| formula | space group | case | functional | remark | result |
|---|---|---|---|---|---|
| Zr27O49 | P3m1 | +0.8% biaxial strain in the (11-20) plane | r2SCAN meta-GGA | - | lattice constant a 3.594 Å; lattice constant c 80.22 Å; density 6.058 g/cm³; mean distance to the nearest neighbour 2.176 Å; shortest distance from O to its first shell of neighbours 2.086 Å; longest distance from O to its first shell of neighbours 2.607 Å |
| Pd2AgCu2In | P-6m2 | - | MS2 | - | density of states within about 0.2 eV of the Fermi level 0.358 states/eV per atom |
| MoMnIrGe | F-43m, no. 216 | +1% strain applied along the [001] axis | DFT-LDA | - | magnetic moment 0.53 μB per atom |
| Y2CuZn4Ga3 | P-4m2, no. 115 | (100)-plane biaxial strain: -2% | DFT (PBEsol) | doubtful | density of states within about 0.2 eV of the Fermi level 0.334 states/eV per atom |